Calculated properties

GFN1-xTB (tight binding) run on cubic indium mononitride, (001) in-plane biaxial strain of +1.6%, no out-of-plane cell relaxation finished: energy relative to the unstrained structure = 4.216 meV/atom, half-trace of the in-plane stress tensor (compression negative) = 2.542 GPa
r²SCAN run on K2CaIBr3 (Cm), +1% uniaxial strain along [010] finished: energy relative to the unstrained structure = 0.329 meV/atom, longitudinal stress in uniaxial tension (+) or compression (−) = 0.301 GPa
BEEF-vdW run on HfSnO₄ (Cmmm), (100) in-plane biaxial strain of -2.25%, no out-of-plane cell relaxation finished: energy relative to the unstrained structure = 23.23 meV/atom, half-trace of the in-plane stress tensor (compression negative) = -13.29 GPa
r²SCAN run on CsScS2 (P63/mmc), -4.5% uniaxial strain along [1-100], other dimensions held finished: energy relative to the unstrained structure = 15.83 meV/atom, longitudinal stress in uniaxial tension (+) or compression (−) = -4.490 GPa
PBEsol+D3 run on Al2PAs (P-4m2), -3% biaxial strain in the (110) plane, other dimensions held finished: energy relative to the unstrained structure = 23.53 meV/atom, half-trace of the in-plane stress tensor (compression negative) = -6.201 GPa
r²SCAN run on hexagonal La2O3 (P-3m1), +2.4% shear strain between [0001] and [11-20] finished: energy relative to the unstrained structure = 1.889 meV/atom, τ = 1.535 GPa
PET-OMAD-S (machine-learned potential) run on TaNO (I4₁md), under biaxial strain of -1.5% in the (001) plane finished: energy relative to the unstrained structure = 6.189 meV/atom, half-trace of the in-plane stress tensor (compression negative) = -5.008 GPa
HSE run on CdHgSTe (R3m), under biaxial strain of -1.2% in the (101̄0) plane finished: energy relative to the unstrained structure = 1.966 meV/atom, half-trace of the in-plane stress tensor (compression negative) = -0.871 GPa